{"formula": "orthorhombic antipolar ZrO2 (space group No. 61, Pbca) containing strontium on 6.25% and tungsten on 6.25% of its cation sites", "case": "zero stress, one Zr28Sr2W2O64 special quasirandom structure (SQS)", "xc": "HSE06 on r²SCAN+rVV10 geometries", "remark": "not checked against measurements", "highest occupied electronic level measured from that of the polar Pca2_1 structure, with energies lined up at the anions [eV]": 0.04, "E_CBM − E_CBM(polar Pca21 phase), aligned at the anions [eV]": -0.14}
{"formula": "an As vacancy with added H near the interface of pseudomorphic In0.5Ga0.5As on InP(001)", "case": "0.8 Å into the In0.5Ga0.5As from interface 1", "xc": "TASK", "remark": "one site in one model; the same calculation in HSE06 missed its lab check", "E(0/-1) − EV, with EV of In0.5Ga0.5As [eV]": 0.80}
{"formula": "AlAs (space group F-43m) doped with 6.8×10²⁰ cm⁻³ Si occupying 3.12% of the As sublattice", "case": "neutral dopants on a regular lattice, r2SCAN cell of the dopant-free crystal, SOC off", "xc": "LAK on r²SCAN geometries", "remark": "the same calculation in HSE06 missed its lab check", "calculated bandgap shift upon doping, measured between the host-like band edges [eV]": -0.126}
{"formula": "amorphous InGaZnO4 of low density (5.24 g/cm³)", "case": "interstitial H (charge 0; as H on metal; nearest metals Zn at 1.8 Å, In at 2.7 Å, In at 3.0 Å, Zn at 3.4 Å and Zn at 3.5 Å)", "xc": "HSE06", "remark": "not checked against measurements; a learned potential made the glass", "−U/2 with U = E(q+1) + E(q−1) − 2E(q), positive if this form is never stable, counting only the hydride at -1 [eV]": 2.33}
{"formula": "Hf-doped wurtzite ZnO with Hf on 2.08% of cation sites and charge-compensating vacancies on 2.08% of cation sites", "case": "zero external stress, single Zn46HfO48 SQS cell, concerted ferroelectric switching via layered hexagonal geometry", "xc": "r2SCAN", "remark": "not checked against measurements", "polarisation switching barrier [meV per formula unit]": 86.6, "ΔE(reversed − initial), same dopant site occupancy [meV per formula unit]": 0.0, "spontaneous polarization Ps (half the switched charge along c) [μC cm⁻²]": 79.8}
{"formula": "monoclinic HfO2", "sg": "P21/c", "case": "Nb on Hf's site next to interstitial F, charge 0, atom: Nb with 7 O at 1.90 to 2.26 Å, part of the defect", "xc": "HSE06 ΔSCF on r²SCAN geometries", "remark": "such values missed their lab check, which had only other elements", "Nb 3d binding energy minus that of niobium substituting for hafnium in charge state +1 [eV]": -0.32}
{"formula": "reaction Hf(CH3)2(Cp)* → Hf(CH3)2* + (Cp)* on Hf/N-terminated HfN(100)", "xc": "RPBE//rev-vdW-DF2", "remark": "this method puts whole depositions too far uphill", "ΔE of reaction with adsorbates at infinite separation [eV]": 0.73}
{"formula": "a-GaZnO (Ga:Zn = 1:1)", "case": "O atom (bonded to 2 Ga and 1 Zn; 2.89 Å from the defect) at interstitial H (charge +1; as a hydroxyl; nearest metals Ga at 2.4 Å, Ga at 2.5 Å, Ga at 2.6 Å, Zn at 2.9 Å and Zn at 3.1 Å)", "xc": "HSE06 on r²SCAN geometries", "remark": "such values missed their lab check; a learned potential made the glass; includes a lasting rearrangement of the glass", "¹⁷O quadrupolar coupling constant C_Q [MHz]": 5.82}
{"formula": "rock-salt magnesium oxide", "case": "substitutional Sc impurity at the Mg site adjacent to a substitutional Ti impurity at the Mg site (ScMg–TiMg), charge 0, spin 3/2, about C2v symmetry, nucleus: O with 5 Mg at 2.09 to 2.14 Å and 1 Sc at 2.13 Å, 3.55 Å from the atom with the most spin, mean of 2 alike", "xc": "r²SCAN on HSE06 geometries", "remark": "in a test radical the isotropic part was over 25% off the all-electron value", "¹⁷O A_iso [MHz]": -1.26, "A_dip(¹⁷O) (A∥ = A_iso + 2A_dip) [MHz]": -0.69}
{"formula": "single Ni adatom on 1L-WS2", "xc": "transition-state theory on HSE06//r²SCAN+rVV10 with r²SCAN+rVV10's prefactor", "remark": "the same calculation in r2SCAN+rVV10 missed its lab check on barriers", "jump rate per path along the easiest diffusion direction at 25 °C [s⁻¹]": 0.021, "jump rate per path along the easiest diffusion direction at 100 °C [s⁻¹]": 16, "jump rate per path along the easiest diffusion direction at 250 °C [s⁻¹]": 33000, "jump rate per path along the easiest diffusion direction at 400 °C [s⁻¹]": 2.3e+06}
{"formula": "rutile TiO2 with 3 P for Ti and 1 Li for Ti in 16 formula units", "case": "lowest arrangement found, stress-free, space group P1, the ideal rutile cell's axes a ≤ b", "xc": "PBEsol", "remark": "not checked against measurements; the rutile cell can't hold a distortion that may lower it; the cell is polar, so this may be a frozen ferroelectric's response; undoped rutile TiO2 comes out much too soft; includes local shifts around the defects", "ionic polarization calculated from formal charges [μC cm⁻²]": 40.9}
{"formula": "wurtzite GaN", "sg": "P63mc", "case": "Mn on Ga's site next to interstitial H, charge 0, spin 5/2, about C3v symmetry, nucleus: Ga with 4 N at 1.94 to 1.99 Å, 4.46 Å from the atom with the most spin", "xc": "HSE06", "⁶⁹Ga quadrupole coupling constant [MHz]": 9.91, "EFG asymmetry parameter η": 0.00, "net spin within the atom's Voronoi cell [electrons]": 0.013, "PAW-sphere s spin population of the atom [electrons]": 0.004, "p-projected spin magnetization within the atom's PAW sphere [electrons]": 0.008, "d contribution to the site's PAW-sphere spin magnetisation [electrons]": 0.001}
{"formula": "F interstitial in 5:1:6 (In:Ga:Zn) amorphous In-Ga-Zn oxide", "case": "charge -1, as a fluoride ion, with F bonded to Ga at 2.02 Å, In at 2.33 Å, Zn at 2.45 Å", "xc": "r2SCAN", "remark": "a learned potential made the glass", "harmonic frequency of the defect's highest localized mode with the host clamped [cm-1]": 305, "Bader partial charge on that fluorine [e]": -0.81}
{"formula": "Ru_Al at the Σ5(210)[001] STGB in RuAl (CsCl structure)", "case": "2.51 at/nm² of solute", "xc": "r2SCAN", "minimum Ru–Ru separation [angstrom]": 2.57, "minimum Ru-Al internuclear distance [angstrom]": 2.72, "expansion normal to the boundary relative to the clean boundary [angstrom]": 0.02}
{"formula": "OH-terminated α-cristobalite SiO2(101), 4.9 single SiOH/nm²", "case": "reaction O-Sb(OEt)2* + Se(SiMe3)2 → O-Sb(OEt)(Se(SiMe3))* + SiMe3(OEt) (ligand swap with a co-reactant; following O-H* + Sb(OEt)3 → O-Sb(OEt)2* + EtOH; the grafted Sb is bonded to one O of the surface), 1.63 nm² supercell", "xc": "r²SCAN+rVV10", "remark": "not checked against measurements; includes a rearrangement after desorption", "overall energy barrier including desorption (largest rise from any state to a later one) [eV]": 0.93}
{"formula": "cubic La2O3", "sg": "Ia-3", "case": "interstitial Ar", "xc": "r2SCAN", "closest argon–oxygen distance, charge state 0 [angstrom]": 2.76, "closest argon–oxygen distance, charge state -1 [angstrom]": 2.73}
{"formula": "w-aluminum nitride", "case": "substitutional Ga impurity at the Al site adjacent to a vacancy on the N sublattice (GaAl–VN), +2 charge state, S = 1/2, symmetry close to Cs", "xc": "HSE06", "sum of Al atomic spin populations [electrons]": 0.48, "sum of Ga atomic spin populations [electrons]": 0.22, "sum of N atomic spin populations [electrons]": 0.30}
{"formula": "CuBr(110)", "case": "reaction Cu(PMe3)2* + Br* → Cu vacancy + CuBr(PMe3)2(g) at a top Cu atom (originally bonded to 3 Br), 1.78 nm² cell", "xc": "r²SCAN+rVV10", "remark": "not checked against measurements; a state may be metastable; the whole slab distorted, so it may not be the real surface", "desorption energy of the etching product [eV]": 2.03}
{"formula": "monoclinic zirconia", "case": "substitutional Ge impurity at the Zr site adjacent to a substitutional Mg impurity at the Zr site (GeZr–MgZr), charge -1, spin 1/2, about C1 symmetry, nucleus: Zr with 7 O at 2.05 to 2.31 Å, 3.64 Å from the atom with the most spin", "xc": "HSE06", "remark": "this charge is never the stable one; the isotropic part lacks core polarization", "anisotropic component (A∥ − A_iso)/2 of the ⁹¹Zr hyperfine tensor [MHz]": -1.03}
{"formula": "single Fe atom adsorbed at an A-type, square-microfaceted step of Os(0001)", "xc": "transition-state theory on PBEsol with r²SCAN+rVV10's prefactor", "remark": "the same calculation in r2SCAN+rVV10 missed its lab check on barriers", "ledge-diffusion hop rate per path along the step bottom at 25 °C [s⁻¹]": 6e-05, "ledge-diffusion hop rate per path along the step bottom at 100 °C [s⁻¹]": 0.16, "ledge-diffusion hop rate per path along the step bottom at 250 °C [s⁻¹]": 1200, "ledge-diffusion hop rate per path along the step bottom at 400 °C [s⁻¹]": 180000}
{"formula": "bare rutile TiO2(110)", "case": "ordered monolayer of the alcohol C4H10O (R-OH → RO* + H*, R = butyl, H* on a surface anion), 5.23 molecules per nm², 2 per cell", "xc": "BEEF-vdW on rev-vdW-DF2 geometries", "remark": "not checked against measurements; sensitive to the slab's thickness; not every molecule is bonded to the surface; protons moved, so the layer isn't quite the equation's product", "energy change per molecule on reaction of the gas with the uncoated surface (negative if energy is released) [eV]": -0.89}
{"formula": "In-Ga-Zn oxide (amorphous, 1:3:6 metal atomic ratio)", "case": "Zn atom (bonded to 4 O; 2.53 Å from the defect) at an O vacancy holding two H (charge +2; as one H on metal and a hydroxyl; the missing O was bonded to 1 Ga and 3 Zn; nearest metals Ga at 1.6 Å, Zn at 2.1 Å, Zn at 2.1 Å, Zn at 2.6 Å and In at 3.4 Å)", "xc": "r2SCAN", "remark": "not checked against measurements; a learned potential made the glass; without the cell's charged background, about 0.2 eV higher per unit of positive charge; with the core hole its sign may differ", "initial-state Zn 1s core-level binding energy shift relative to the Zn average in the defect-free film [eV]": 0.30, "Zn 1s binding energy shift without final-state effects, relative to the same atom in the absence of the defect [eV]": 0.53}
{"formula": "β-gallium oxide", "sg": "#12", "case": "interstitial Au (Au_i)", "xc": "DD-RSH-CAM", "remark": "this charge state isn't settled", "closest gold–oxygen distance, charge state -1 [angstrom]": 2.18}
{"formula": "gaseous SbFCl2", "case": "name: dichlorofluoroantimony", "xc": "binary-encounter-Bethe (BEB) theory on G0W0 levels//ωB97X-D3(BJ)", "remark": "this method missed its lab check", "maximum of the total ionization cross section σ_ion(E) for electron collisions [Å²]": 11.6}